Calculated properties

| Crystal | Case | Theory | Surface energy [J/m²] |
|---|---|---|---|
| rocksalt calcium telluride (110) surface | 20.0 Å thick | DFT (LDA) | 0.83 |